DFT results

[r2SCAN+U+rVV10] LiMnRuCl6 (C2) (remark: the magnetic order is undecided): largest atomic moment = 4.47 μB, magnetisation = 0.00 T
[r2SCAN meta-GGA] Zr-V-Re compound Zr2VRe3 (P63/mmc, no. 194): bulk modulus = 239 GPa
[r2SCAN meta-GGA] NaBa2NbO4(O2) (Imm2, no. 44): magnetic moment = 0.0 μB/atom
[r2SCAN+U] manganese vanadium oxide MnVO4 (I41md, no. 109): calculated least direct gap = 0.63 eV
[r2SCAN+rVV10] CoH3AsO6 (P21, no. 4): formation energy = -1.1 eV/atom
[HSE06 hybrid DFT] strontium tungsten nitride SrWN3 (P1, no. 1): calculated band gap = 2.0 eV
[r2SCAN meta-GGA] LaYMg2Co4 (Pmm2): magnetic moment = 0.8 μB/atom
[r2SCAN+rVV10] NaSbSe2 (P4122, no. 91): energy above competing phases = -52 meV/atom
[PBE+U+D3] NiVCl6 (R3): static dielectric constant = 8
[r2SCANh] thallium indium sulfide TlInS2 (P3121, no. 152): formation energy = -0.6 eV/atom
[r2SCAN meta-GGA] yttrium manganese oxide YMn2O4 (P-1, no. 2): largest atomic moment = 3.98 μB, magnetisation = 0.00 T, lead of parallel spins over the best other order = -43 meV per magnetic atom
[r2SCAN+U] NiMn(BO3)2 (R-3, no. 148): density = 4.49 g/cm³, energy above competing phases = -2 meV/atom
[r2SCAN meta-GGA] magnesium tin phosphide MgSnP2 (I-42d, no. 122): volume = 25 Å³/atom
[DFT (PBE)] Lu-Zr-Rh compound Lu3ZrRh4 (Im-3m, no. 229): formation energy = -0.9 eV/atom
[r2SCAN meta-GGA] Cs4Na2Tl2Pb7 (P1): formation energy = -0.3 eV/atom
[DFT (PBE)] Ca3BiBO3 (P63/mmc, no. 194): density = 4.23 g/cm³, energy above competing phases = -25 meV/atom, cohesive energy = 5.29 eV/atom